reaction NiCp(NO)* → Ni(Cp)* + NO* on Ni-terminated δ-Ni2Si(100) (axes b < a < c) by harmonic transition-state theory on r2SCAN+rVV10//rev-vdW-DF2 (remark: the same calculation in rev-vdW-DF2 missed its lab check on barriers) => log10(kf/s⁻¹) at 200 °C 7.0, log10(kf/s⁻¹) at 300 °C 8.2, log10(kf/s⁻¹) at 400 °C 9.1, log₁₀(k_−1/s⁻¹), reverse step, per site with θ = 1 for each reacting adsorbate, T = 300 °C 7.1, log10 γ at 300 °C, γ = reaction probability per gas-surface collision 0.0
rocksalt-structured GaN with 4.17% of its cation sites taken by Ca and 4.17% by Ti, zero stress, one Ga44Ca2Ti2N48 special quasirandom structure (SQS) by DFT (LDA) (remark: the same calculation in r2SCAN+rVV10 missed its lab check) => relative energy with respect to the wurtzite phase 732.9 meV per formula unit
Si2Cl6 adsorbed on 4H-SiC(0001), with one OH on each top Si atom, coverage 1.02 per nm², intact by r2SCAN+rVV10 (remark: an idealized termination) => minimum non-bonding separation of adsorbate Cl from surface H 2.65 Å, largest Si-Si bond length change, adsorbed minus free molecule 0.031 Å, largest Si-Cl bond length change upon adsorption 0.002 Å
the reaction cyclo[CH2CH2CH2CH2CH2CH2CH2CH2]* → cyclo[CH2CH2CH2CH2CH2CH2CH2CH]* + H* on Cu(111) by r2SCAN+rVV10//rev-vdW-DF2 (remark: not checked against measurements) => reaction energy with each species adsorbed separately 0.87 eV
gas-phase dissociative electron attachment e⁻ + Mo(O)MeCl → MoOCl⁻ + CH3 by r2SCAN-D4//ωB97X-D3(BJ) (remark: not checked against measurements; a ground state's spin is unsure) => thermodynamic threshold (T = 0 K) 1.40 eV
reaction CH2C* → CH2* + C* on Si-terminated ZrSi2(021) (axes c < a < b) by RPBE//rev-vdW-DF2 (remark: not checked against measurements) => reaction energy with each species adsorbed separately -0.34 eV
N adatom on the Ir(111) surface with an initial NH areal density of 3.9 nm⁻², in-plane cell area 1.03 nm² by r2SCAN+rVV10//rev-vdW-DF2 (remark: the same calculation in rev-vdW-DF2 missed its lab check on clean surfaces; the layer rearranges into a lower form than its reference; the search may have missed a lower arrangement of the layer) => formation energy w.r.t. NH3(g) + H2(g) 0.82 eV, adsorption energy difference from the bare surface (positive if weaker) 0.30 eV
Hf-substituted wurtzite Zn0.67Mg0.33O (cation-site fraction 2.08%) with compensating cation vacancies (cation-site fraction 2.08%), zero stress, one Zn30Mg16HfO48 special quasirandom structure (SQS) by r2SCAN+rVV10 (remark: not checked against measurements) => basal-plane static dielectric constant at fixed strain 7.33, static dielectric tensor component ε33 at fixed strain 9.83
the gas-phase dissociation SiHFBr⁻ → SiHBr⁻ + F by ωB97M-V//ωB97X-D3(BJ) (remark: not checked against measurements) => dissociation energy D_0 6.05 eV
acetic acid adsorbed on amorphous SiO2 with 4.1 Si-CH3 per nm², molecular adsorption, coverage 0.69 nm⁻² by rev-vdW-DF2//r2SCAN+rVV10 (remark: not checked against measurements; one small patch, and a learned potential made the glass; at best metastable, as a reacted form is lower in r2SCAN+rVV10) => E_ads (negative for stable adsorption) -0.54 eV
am-InGaZnO4, Ga atom (bonded to 5 O; 2.54 Å from the defect) at an O vacancy holding two H (charge +2; as one H on metal and a hydroxyl; the missing O was bonded to 3 In and 1 Zn; nearest metals In at 2.0 Å, In at 2.3 Å, In at 2.4 Å, Zn at 2.4 Å and Zn at 3.0 Å) by DFT-r2SCAN (remark: not checked against measurements; a learned potential made the glass; without the cell's charged background, about 0.2 eV higher per unit of positive charge; with the core hole its sign may differ) => initial-state chemical shift of the Ga 1s binding energy from its mean in the defect-free film 0.27 eV, Ga 1s binding energy shift without final-state effects, relative to the same atom in the absence of the defect 0.36 eV
rearranged form of bare β-Si3N4(0001), surface area of 1.50 nm² per cell by r2SCAN+rVV10 => vacuum-referenced VBM of the slab's upper half -6.38 eV, conduction band minimum of the slab's upper half relative to vacuum -3.11 eV